[RPBE] YSc2Ga2N5 (R3m): hole eff. mass (directional harmonic avg.) = 0.669 m₀
[r2SCAN+rVV10] CdBe3O4 (I-42m): electron effective mass = 0.39 m₀
[GGA-PBEsol] InSb5Al2N8 (I-4m2): crystal density = 5.968 g/cm^3, avg. NN distance r_NN = 2.038 Å, unit-cell edge length a = 7.060 Å, c-axis lattice parameter = 9.933 Å, avg. NN distance at the Sb site (4 neighbors) = 2.287 Å
[LAK] Al2PCl2Br (P2/m), +3% shear deformation between [001] and [010] (remark: doubtful: the cell may not be fully relaxed): computed E_g^dir = 2.519 eV
[GGA-PBEsol] ordered Ni2Ge0.25Si0.75 (Imm2), at a pressure of 2 GPa: largest Ni–ligand distance in the first coordination shell = 2.613 Å, volumetric change = -0.895 %
[r²SCAN] Cu2Ca3O4Cl2 (I4/mmm), uniaxial [001] strain of +2.4%, laterally clamped: mean density of states in a window of roughly ±0.4 eV centred on E_F = 0.137 states/eV per atom, energy difference ΔE with respect to the unstrained lattice = 1.041 meV per atom, uniaxial normal stress (compression negative) = 0.827 GPa
[GGA-PBEsol] hcp Al (P63/mmc), ε_biax = +1% in the (0001) plane: mean density of states in a window of roughly ±0.2 eV centred on E_F = 0.425 states/eV per atom, average electron speed at the Fermi level = 14.72 10⁵ m/s
[vdW-DF-C09] RuW (P-6m2): E_form = 0.09 eV per atom
[GGA-PBE] CoCdO2 (P4/mmm) (remark: not the ground state): mean density of states in a window of roughly ±0.2 eV centred on E_F = 1.001 states/eV per atom, average electron speed at the Fermi level = 1.096 10⁵ m/s, spin polarisation near the Fermi level = -96.93 %, max. atomic spin moment m_s = 2.599 μB
[GGA-PBEsol] SnAg2BaS4 (I222), +6.75% shear deformation between [100] and [010]: computed energy band gap = 0.42 eV; vs observed: unstrained SnAg2BaS4 (orthorhombic, I222): band gap = 1.77 eV (single crystal)
[GGA-PBEsol] PbSn2Si (R3m), uniaxially strained by -2% along [0001]: mean atomic volume = 32.0 Å³ per atom
[PBE+D3(BJ)] ordered WS0.25Se1.75 (P3m1), uniaxially strained by +1.2% along [1-100]: unit-cell edge length a = 3.292 Å, c-axis lattice parameter = 25.37 Å, crystal density = 9.275 g/cm^3, avg. NN distance r_NN = 2.515 Å, minimum distance from Se to its nearest neighbors = 2.533 Å, largest Se–ligand distance in the first coordination shell = 2.549 Å
[GGA-PBE] Si5C3 (P-43m), ε_biax = +1.5% in the (001) plane: softest optical mode frequency at q = 0 (negative if unstable) = 245.9 cm-1
[GGA-PBE] SnHfS4 (P-4m2) (remark: doubtful: it includes the strain energy of another functional's geometry): E_form = -0.74 eV per atom
[GFN1-xTB (tight binding)] GeSi2 (P-3m1), +2.4% uniaxial strain along [1-100]: mean atomic volume = 23.0 Å³ per atom
[WC] spinel Sn3N4 (Fd-3m) (remark: doubtful: the gap is so narrow that the bands may be crossed or inverted): computed energy band gap = 0.10 eV; vs observed: band gap = 1.6 eV (γ, spinel, direct, approximate)